{"formula": "InGaZnO4 in a low-density amorphous state at 4.75 g/cm³", "case": "O atom (bonded to 1 In and 2 Ga; 2.14 Å from the defect) at interstitial H (charge +1; as a hydroxyl; nearest metals Zn at 2.4 Å, In at 2.5 Å, Zn at 2.6 Å, Ga at 3.3 Å and Ga at 3.7 Å)", "xc": "DFT (r2SCAN)", "remark": "not checked against measurements; a learned potential made the glass; without the cell's charged background, about 0.2 eV higher per unit of positive charge; with the core hole its sign may differ", "initial-state O 1s binding energy relative to the average for oxygen in the defect-free film [eV]": -0.13, "O 1s binding energy shift in the initial-state approximation, relative to the same atom without the defect [eV]": 0.22}